Task: estimate the DFT-HSE06 result for CsAg3Te2 (C2/m, #12).
Answer: calculated energy gap 1.10 eV

Experimentally, HgI2 (tetragonal (red), P42/nmc) has a band gap of 2.1 eV (single crystal).
Q: What does HSE06+D3 give for HgI2 (Pnma, #62)?
A: The calculated energy gap is 2.27 eV.

Q: What does DD-r2SCANH give for K4S3Cl2 (Pnma, #62)?
A: The calculated energy gap is 4.00 eV.

Q: What does DFT-HSE06 give for MgCN2 (P63/mmc, #194)?
A: The calculated energy gap is 4.97 eV.